Simulation summary

compound; case; functional; remark; result
H3PO4-assisted hydrolysis of the Si-O bond in the Si(OH)3-OSi(CH3)3 cluster model of a silylated oxide or low-k film, in aqueous solution; 3 added explicit waters, c(etchant) = 1 mol/L, along the associative path; LC-ωPBE-D3(BJ)/SMD//B3LYP-D4; "this method missed its lab check; the change with temperature is unreliable"; "log10 of the Eyring rate constant per bond (s⁻¹) at 80 °C and 1 M etchant -1.3; log10 of the Eyring rate constant per bond (s⁻¹) at 160 °C and 1 M etchant -0.8"
aqueous cleavage of the Si-O bond of Si(OH)3-OH by water (helped by ethylenediamine); 3 added explicit waters, c(etchant) = 1 mol/L, along the associative path; ωB97M-V/C-PCM//B3LYP-D4; "this method missed its lab check; the change with temperature is unreliable"; log10 of the Eyring rate constant per bond (s⁻¹) at 80 °C and 1 M etchant 3.2
reaction of the silicon oxynitride model cluster Si(OSiH3)3-NHSiH3 with H3PO4 and H3O⁺ in water to break the Si–N bond; 1 M pre-complexed etchant, +3 explicit H2O, associative route; PBE0-D3(BJ)/SMD//B3LYP-D4; "this method missed its lab check; the change with temperature is unreliable; ωB97M-V's Si-N barriers are far below those from measured etch rates"; "log10 of the per-bond transition state theory rate in s⁻¹ at 80 °C with 1 M preformed etchant complex 4.6; log10 of the per-bond transition state theory rate in s⁻¹ at 160 °C with 1 M preformed etchant complex 4.1"
HF/H3PO4-induced Si–O scission in Si(OSiH3)3-OSiH3 (a cluster mimicking SiO2) in aqueous medium; 1 M pre-complexed etchant, +3 explicit H2O, associative route; r²SCAN-D4/SMD//B3LYP-D4; "this method missed its lab check; the change with temperature is unreliable"; "log10 of the per-bond transition state theory rate in s⁻¹ at 80 °C with 1 M preformed etchant complex 1.3; log10 of the per-bond transition state theory rate in s⁻¹ at 160 °C with 1 M preformed etchant complex 1.1"
aqueous cleavage of the Si-C bond of SiF3-C≡CH (a cluster model of a low-k film, as made or after a plasma) by acid hydrolysis with H3O⁺; 3 added explicit waters, c(etchant) = 1 mol/L, along the associative path; r²SCAN-D4/SMD//B3LYP-D4; "this method missed its lab check; the change with temperature is unreliable; probably too high, as the hydronium must stay beside the bond"; "log10 of the Eyring rate constant per bond (s⁻¹) at 80 °C and 1 M etchant -4.3; log10 of the Eyring rate constant per bond (s⁻¹) at 160 °C and 1 M etchant -3.0"
reaction of the HF2⁻ anion with SiF3–N(CH3)SiH3 (model compound for SiCN) that cleaves the Si–N linkage in water; 3 added explicit waters, c(etchant) = 1 mol/L, along the associative path; PBE0-D3(BJ)/SMD//B3LYP-D4; "this method missed its lab check; the change with temperature is unreliable; ωB97M-V's Si-N barriers are far below those from measured etch rates"; log10 of the Eyring rate constant per bond (s⁻¹) at 80 °C and 1 M etchant 5.7
N(CH3)4⁺-assisted Ge–Si cleavage by aqueous OH⁻ in the Ge(SiH3)3-SiH3 model of SiGe; 1 M pre-complexed etchant, +3 explicit H2O, direct reaction, no adduct formed; PBE0-D3(BJ)/SMD//B3LYP-D4; "this method missed its lab check; the change with temperature is unreliable; ωB97M-V's barriers for Ge and SiGe are far above those from measured etch rates"; log10 of the per-bond transition state theory rate in s⁻¹ at 80 °C with 1 M preformed etchant complex -7.1